DFT results

When a C atom (bonded to 3 H and In; one of 3 alike) of intact adsorbed InMe3 on Cu(111) (clean surface) (coverage = 1.14/nm2) is calculated with PBEsol ΔSCF on r2SCAN+rVV10 geometries (remark: not checked against measurements; at best metastable, as a reacted form is lower), the C 1s XPS chemical shift vs. gas-phase In(CH3)3 (C bonded to 3 H and In) after adding the surface's pre-adsorption work function is -1.87 eV. When the Si(OH)3-N(SiH3)2 + H2SO4 reaction in water (Si–N bond breaking, silicon nitride cluster model) (1 M pre-complexed etchant, +3 explicit H2O, associative route) is calculated with ωB97M-V/SMD//B3LYP-D4 (remark: this method missed its lab check; ωB97M-V's Si-N barriers are far below those from measured etch rates), the overall free-energy barrier ΔG‡ (25 °C, largest climb from the reactants or any earlier minimum) is 41.8 kJ/mol and the log10 of the per-bond transition state theory rate in s⁻¹ at 25 °C with 1 M preformed etchant complex is 5.5. We ran HSE06 on the point defect B_Ge in hexagonal GeO2 (remark: not checked against measurements) and found that its FWHM at 300 K of the luminescence from electron capture by a centre of charge 0 is 0.91 eV. We ran HISS on the point defect Te_O in monoclinic ZrO2 [P2_1/c, #14] (O site, CN = 4 (Zr), d_avg = 2.21 Å, M = 0 μB (q = +6), 1 μB (q = +5)) (remark: it has rearranged away from the named sites; one charge is never the lowest (negative U); an unsure charge correction; the host also self-traps holes; such values missed their lab check) and found that its vertical photoluminescence energy for hole capture at charge +5 is 0.22 eV and its vertical optical transition energy for hole ionization at q = +6 is 4.57 eV. When the reaction O-H* + HfCp2Me2 → O-Hf(C5H5)Me2* + CpH (HfCp2Me2 = bis(cyclopentadienyl)dimethylhafnium) at a full inhibitor layer of butanethiol (bound by BuSH + OH* → C4H9S* + H2O; 3.3 per nm²), less one molecule per cell, on a-HfO2 with a surface OH coverage of 6.7 per nm² (1.19 nm² supercell) is calculated with optB88-vdW//r2SCAN+rVV10 (remark: not checked against measurements; one patch of a glass that a learned potential made), the transition-state level, with the zero of energy at the separated reactants is 0.10 eV, the activation barrier relative to the adsorbed state is 1.14 eV, the change in transition-state energy due to the inhibitor (inhibited − uninhibited, most favorable site on each) is 0.19 eV, the energy change of reaction from isolated reactants to adsorbed products is -1.11 eV and the energy of the separated products relative to the separated reactants is -0.61 eV. When adsorption system of Ni(PF3)4 on hydroxylated Al2O3(0001) (α phase), 15.3 bridging OH nm^-2 (coverage 0.73 × 10¹⁴ cm⁻², molecular state) is calculated with r2SCAN+rVV10, the net Bader charge of the adsorbate is -0.04 e and the adsorption-induced change in vacuum level, ΔE_vac is 0.22 eV. We ran B2GP-PLYP-D3(BJ)//ωB97X-D3(BJ) on the dissociative (e,2e) reaction of gas-phase InHFCl leading to neutral InHF and the Cl⁺ ion (remark: not checked against measurements) and found that its 0 K thermochemical threshold energy is 16.73 eV. We ran PBE0-D3(BJ) on the gas-phase reaction Bi(OiPr)3 → Bi(OH)(OiPr)2 + propene (remark: not checked against measurements) and found that its 298 K reaction enthalpy is 69.5 kJ/mol and its reaction entropy at a temperature of 298 K and a pressure of 1 bar is 204 J/(mol K).